{"compound": "CsCl-type MnHg", "space_group": "Pm-3m", "system": "(111) plane strained biaxially by +3%", "method": "DFT-PBE", "magnetic moment per atom [μB/atom]": 0.0}
{"compound": "Co2OF2", "space_group": "C2/m", "method": "rev-vdW-DF2", "magnetic moment per atom [μB/atom]": 1.2}
{"compound": "triclinic La2NiSiO6", "space_group": "P-1", "method": "DFT-r2SCAN", "magnetic moment per atom [μB/atom]": 0.2}
{"compound": "Eu3Zn3Sb4", "space_group": "I-43d", "method": "PBE+U", "magnetic moment per atom [μB/atom]": 0.0}